Calculated properties

Ge(100)-(2×1), with one H on each dimer atom, recoil ejection of GeH from the surface, kick 25° from the outward normal at a random open azimuth to the group GeH as a whole, which has 3 Ge-Ge bonds to the surface and whose Ge lies 1.45 Å below the highest atom, 1.28 nm² cell at 0 K
functional: DFT-r2SCAN
remark: Bader's method divides the host's own bonds unreliably
q(Ge) of the kicked atom (Bader partitioning, before recoil): 0.28 e
pre-recoil average Bader net charge of the germanium atoms bonded to it: 0.09 e